Formula & Symmetry & System & Functional & Remark & Surface energy γ [J m⁻²] \\
\hline
NbVRu$_2$ (110) & P4/mmm & 4.1 Å film & DFT-r2SCAN & - & 2.75 \\
CoAsS & Pca21 & (010) surface, 5.5 Å film & DFT (LDA) & doubtful: it includes the strain energy of another functional's geometry & 1.53 \\
Mg$_2$SiO$_4$ (010) & Fddd & 9.3 Å film & rigid-ion Morse (force field) & - & 0.97 \\
Sc$_2$InAlN$_4$ (110) & P4mm & 4.5 Å film & r2SCAN+D3(BJ) & - & 1.33 \\
SrV$_3$O$_8$ (110) & C2/m & 14.0 Å film & HISS & doubtful: it includes the strain energy of another functional's geometry & 1.06 \\
TiRu$_5$Si$_4$ (101) & P4/mmm & 11.5 Å film & HISS & doubtful: it includes the strain energy of another functional's geometry & 2.91 \\
SrGeTeO6 & P312 & (11-20) surface, 7.6 Å film & DFT-PBEsol & - & 1.22 \\
Ca$_2$AuBi (110) & Fm-3m & 7.9 Å film & DFT-PBEsol & - & 0.60 \\
trigonal Na$_3$InCl$_6$ (0001) & P-31c & 18.5 Å film & DFT-r2SCAN & - & 0.13 \\
LaYCu$_2$ (110) & Fm-3m & 5.0 Å film & PET-OMat-S (machine-learned potential) & - & 0.68 \\
Nb$_4$InC$_2$Se (11-20) & P-6m2 & 8.1 Å film & DFT-HSE06 & doubtful: it includes the strain energy of another functional's geometry & 2.13 \\
TiMnAl$_2$ (110) & P4/mmm & 3.9 Å film & SOGGA & doubtful: it includes the strain energy of another functional's geometry & 2.06 \\
Ru$_4$Ir$_5$ (110) & I4/mmm & 11.4 Å film & DFT-r2SCAN & - & 3.49 \\
LiI (110) & Fm-3m & 6.3 Å film & sX-LDA & doubtful: it includes the strain energy of another functional's geometry & 0.31 \\
MoPt$_3$Cu$_2$ (101) & P4/mmm & 10.7 Å film & DFT-PBEsol & - & 2.41 \\
Ag$_2$Al$_2$SSe$_3$ (100) & C2 & 5.4 Å film & DFT-PBEsol & - & 0.80 \\
LaIr$_2$Ge$_2$ (100) & P4/nmm & 6.4 Å film & DFT-PBEsol & - & 1.50 \\
CaAlAsO (11-20) & P6$_3$mc & 7.8 Å film & SevenNet-l3i5 (machine-learned potential) & - & 0.64 \\
Ni$_5$Al$_3$ (100) & Pbam & 7.4 Å film & DFT-HSE06 & doubtful: it includes the strain energy of another functional's geometry & 2.28 \\
LaYPS (11-20) & R3m & 10.1 Å film & DFT-r2SCAN & - & 1.29 \\
Sc$_2$RuAl$_3$ (10-10) & P6$_3$/mmc & 13.7 Å film & DFT-r2SCAN & - & 1.50 \\
MgZrRuRh (110) & F-43m & 4.5 Å film & DFT-r2SCAN & - & 1.93 \\
PtAg3Zn4 & P4/mmm & (110) surface, 6.1 Å film & DFT-PBEsol & - & 1.28 \\
B4PAs2Sb & Cm & (010) surface, 8.5 Å film & DFT-PBEsol & - & 1.57 \\